| formula | symmetry | case | functional | remark | IP [eV] |
|---|---|---|---|---|---|
| InTaS2Se2 | Pm | sheet, 2 layers | PBE+D3(BJ) | doubtful | 5.56 |
| CuPt-ordered AlGaAs2 | R3m | (11-20) surface, 4.0 Å film | PBEsol | - | 5.46 |